Simulation summary

Compound; System; Theory; Remark; Result
amorphous Si3N4 with 4.3 NH2 and 4.3 NH per nm²; reaction N-H* + Ir(MeCp)(chd) → N-Ir(MeCp)(chd·H)* (Ir(MeCp)(chd) = (1,3-cyclohexadiene)(methylcyclopentadienyl)iridium), 1.16 nm² cell; r2SCAN+rVV10; "not checked against measurements; its edge-sharing tetrahedra may be unusually reactive; one patch of a glass that a learned potential made; the slab has a lower form"; reaction energy from the separated reactants to the adsorbed products, with the surface annealed 0.08 eV
monoclinic HfO2(001) (aminated, bridging NH2: 3.8 nm⁻², bridging OH: 3.8 nm⁻²); Mo(CO)6 adsorbed, 1.06 nm² cell; ωB97M-V//r2SCAN+rVV10; "not checked against measurements; the slab has a lower form"; adsorption energy for molecular (undissociated) adsorption, negative if favorable -0.70 eV
clean (100)-oriented TiN surface; "reaction C4H7O2* → C3H7* + CO2 at a full inhibitor layer of butanoic acid (bound by nPrCOOH → C4H7O2* + ½ H2; 5.6 per nm²), 1.78 nm² cell"; r2SCAN+rVV10; -; "C-C distance at the transition state, for a bond that the reaction breaks 2.34 angstrom; shorter of the two scissile oxygen–titanium bond distances at the transition state 2.10 angstrom; oxygen–titanium distance in the transition state for the longer of the two such bonds broken in the reaction 4.50 angstrom; lower bound on the saddle-point imaginary frequency 427 1/cm"
clean Cu(111); "AlCl3 adsorbed on a full inhibitor layer of aniline (bound by aniline → C6H6N* + ½ H2; 5.4 per nm²), 1.48 nm² cell"; rev-vdW-DF2//r2SCAN+rVV10; not checked against measurements; adsorption energy for molecular (undissociated) adsorption, negative if favorable -0.66 eV
model native oxide of Mo: a-MoO3, 4.1 OH nm⁻²; reaction O-H* + Ru(PhEt)(Et-chd) → O-Ru(PhEt)(Et-chd·H)* (Ru(PhEt)(Et-chd) = (1-ethyl-1,4-cyclohexadiene)(ethylbenzene)ruthenium), 1.46 nm² cell, gas at 10 Pa; transition-state theory on r2SCAN+rVV10; "this method missed its lab check on sticking probabilities; a lower path may exist; an upper limit; from a constrained structure, not a true saddle; one patch of a glass that a learned potential made; with estimated vibrations"; "log10 of the first-order pre-exponential factor for reaction of the adsorbed species in s⁻¹ at 250 °C 12.6; log10(k/s⁻¹) from the adsorbed state at 250 °C -7.0"
bare Ru(0001); "reaction [C6H5O]* + Hf(NMe2)4 → NMe2* + [C6H5O]Hf(NMe2)3* (Hf(NMe2)4 = tetrakis(dimethylamido)hafnium) at a full inhibitor layer of phenol (bound by phenol → C6H5O* + ½ H2; 2.5 per nm²), less one molecule per cell,, 1.57 nm² cell"; rev-vdW-DF2//r2SCAN+rVV10; not checked against measurements; adsorbed-product state energy with respect to the isolated reactants -1.81 eV
bare W(110); "reaction HfCp(NMe2)3 → Hf(C5H5)(NMe2)2* + NMe2* (HfCp(NMe2)3 = (cyclopentadienyl)tris(dimethylamido)hafnium) at a full inhibitor layer of (dimethylamino)dimethyl(octyl)silane (bound by SiMe2(nOct)(NMe2) → SiC11H26N* + CH3*; 1.3 per nm²), 1.48 nm² cell, gas at 10 Pa"; transition-state theory on optB88-vdW//r2SCAN+rVV10; "not checked against measurements; an unconfirmed saddle; the inhibitors move aside, over an unknown barrier; with estimated vibrations"; log10(k/s⁻¹) from the adsorbed state at 250 °C -8.9
H–Si(110) (every top-layer Si singly H-terminated); reaction Si-H* + HfCp(NMe2)3 → Si-Hf(NMe2)3* + CpH (HfCp(NMe2)3 = (cyclopentadienyl)tris(dimethylamido)hafnium), 1.25 nm² cell; HSE06-D3(BJ)//r2SCAN+rVV10; not checked against measurements; net reaction energy with reactants and products at infinite separation 0.50 eV
non-crystalline Al2O3 with 7.2 surface OH groups per square nanometer; "reaction MoCl5 → MoCl4* + Cl* at a full inhibitor layer of FC6H4NH2 (bound by FC6H4NH2 + OH* → C6H5NF* + H2O; 3.6 per nm²), 1.11 nm² cell"; HSE06-D3(BJ)//r2SCAN+rVV10; "not checked against measurements; an unconfirmed saddle; one patch of a glass that a learned potential made; the adsorbed precursor is ionized, so this holds only at about one per cell; the slab has a lower form"; reaction barrier from the adsorbed state 1.27 eV
non-crystalline SiO2 with 4.1 surface OH groups per square nanometer; "bis(N,N'-diisopropylacetamidinato)cobalt adsorbed on a full inhibitor layer of (dimethylamino)trimethylsilane (bound by SiMe3(NMe2) + H* → SiC3H9* + C2H7N; 2.8 per nm²), less one molecule per cell,, 1.45 nm² cell"; transition-state theory on r2SCAN+rVV10; "not checked against measurements; one patch of a glass that a learned potential made; the slab has a lower form; with estimated vibrations"; log10 k_des (k_des in s⁻¹) for desorption of the intact molecule at 150 °C 11.5
clean Pt(111); "reaction MoO2Cl2 → MoO2Cl* + Cl* at a full inhibitor layer of trimethoxy(propyl)silane (bound by Si(nPr)(OMe)3 → SiC6H15O3* + ½ H2; 1.8 per nm²), 1.67 nm² cell, gas at 10 Pa"; transition-state theory on r2SCAN+rVV10; "not checked against measurements; from a constrained structure, not a true saddle; the top may be a constrained point on the way into the layer; with estimated vibrations"; "activation energy of the reaction from the adsorbed state, from the local Arrhenius slope at 400 °C 0.02 eV; log10 of the first-order pre-exponential factor for reaction of the adsorbed species in s⁻¹ at 400 °C 12.6"